| crystal | symmetry | theory | remark | RbO2Cl–RbO2I mixing energy (Cmcm endmembers as reference) [meV per atom] |
|---|---|---|---|---|
| monoclinic Rb2O4ICl | C2/m | BLYP | doubtful: it includes the strain energy of another functional's geometry | 18.02 |